First-principles data

crystal & space group & system & functional & remark & result \\
\hline
Ag2CdSiTe4 & I-42m & interstitial H & r2SCAN+rVV10 with HSE06 band edges & - & transition level above valence band (+1/-1) 0.45 eV; transition level below conduction band (+1/-1) 0.66 eV \\
PtN₂S₂ & C2/m, No. 12 & H interstitial & r2SCAN+rVV10 with HSE06 band edges & - & transition level above valence band (+1/0) 1.54 eV; transition level below conduction band (+1/0) 1.13 eV; transition level above valence band (0/-1) 2.02 eV; transition level below conduction band (0/-1) 0.65 eV \\
rutile stannic oxide & - & Ni on the Sn site & DFT-HSE06 & - & transition level above valence band (+2/0) 0.32 eV; transition level below conduction band (+2/0) 2.52 eV; transition level above valence band (0/-1) 1.32 eV; transition level below conduction band (0/-1) 1.52 eV; transition level above valence band (-1/-2) 1.87 eV; transition level below conduction band (-1/-2) 0.97 eV \\
wurtzite gallium(III) nitride & - & complex formed by Cd on the Ga site and Zn on the Ga site & DFT-r2SCAN & - & transition level above valence band (0/-1) 0.21 eV; transition level above valence band (-1/-2) 0.93 eV \\
monoclinic zirconium oxide & - & Pt on the Zr site & r2SCAN with HSE06 band edges & - & transition level above valence band (0/-2) 2.93 eV; transition level below conduction band (0/-2) 2.27 eV; transition level above valence band (-2/-4) 4.45 eV; transition level below conduction band (-2/-4) 0.76 eV \\
anti-Ruddlesden-Popper Ca4Sb2O & I4/mmm & Sb vacancy & r2SCAN+rVV10 with HSE06 band edges & further charges may be stable & transition level above valence band (+2/+1) 0.59 eV; transition level below conduction band (+2/+1) 0.95 eV; transition level above valence band (+1/0) 1.53 eV; transition level below conduction band (+1/0) 0.01 eV \\
yttrium cyanamide (Y₂(CN₂)₃) & R3̄c, No. 167 & Zr on the Y site & DFT-HSE06 & - & transition level above valence band (+1/0) 3.88 eV; transition level below conduction band (+1/0) 1.34 eV; transition level above valence band (0/-1) 4.31 eV; transition level below conduction band (0/-1) 0.92 eV; transition level above valence band (-1/-2) 4.83 eV; transition level below conduction band (-1/-2) 0.40 eV \\
CuHgSeBr & Pmma & Se on Br's site, site 2e at 0.25 0 0.49 & DFT-HSE06 & further charges may be stable & transition level above valence band (0/-1) 0.59 eV; transition level below conduction band (0/-1) 1.23 eV \\
Ag2CO3 & P21/m & Cl on O's site, site 2e at 0.97 0.25 0.96 & r2SCAN with HSE06 band edges & further charges may be stable & transition level above valence band (+1/0) 1.81 eV; transition level below conduction band (+1/0) 0.07 eV \\
YAlTeO₆ & P3̄1c, No. 163 & vacant O site & DD-RSH-CAM & further charges may be stable & transition level above valence band (+2/+1) 3.54 eV; transition level below conduction band (+2/+1) 3.98 eV; transition level above valence band (+1/0) 3.72 eV; transition level below conduction band (+1/0) 3.79 eV \\
SrLaInO₄ & Pca2₁, No. 29 & H interstitial & r2SCAN with HSE06 band edges & - & transition level above valence band (+1/-1) 3.08 eV; transition level below conduction band (+1/-1) 1.22 eV \\
Sr4Cu2O7 & P21/c & F on O's site, site 4e at 0.31 0.73 0.19 & r2SCAN with HSE06 band edges & further charges may be stable & transition level above valence band (+1/0) 1.27 eV; transition level below conduction band (+1/0) 0.90 eV \\
orthorhombic tungstic oxide & Pbcn, No. 60 & H interstitial & r2SCAN with HSE06 band edges & - & transition level above valence band (+1/0) 2.88 eV; transition level below conduction band (+1/0) 0.00 eV \\
SrCa₂P₂ & P3̄m1, No. 164 & P interstitial & r2SCAN+rVV10 with HSE06 band edges & further charges may be stable & transition level above valence band (+3/+2) 0.04 eV; transition level below conduction band (+3/+2) 2.28 eV; transition level above valence band (+2/+1) 0.33 eV; transition level below conduction band (+2/+1) 1.99 eV; transition level above valence band (+1/-1) 1.15 eV; transition level below conduction band (+1/-1) 1.17 eV \\
trihafnium tetranitride (Hf₃N₄) & C2/m, No. 12 & H interstitial & DFT-HSE06 & - & transition level above valence band (+1/0) 1.89 eV; transition level below conduction band (+1/0) 0.00 eV \\
monoclinic HfO2 & P21/c & La on Hf's site & DFT-HSE06 & the host may rearrange around La_Hf(+1) & transition level above valence band (+1/0) 0.35 eV; transition level below conduction band (+1/0) 5.34 eV \\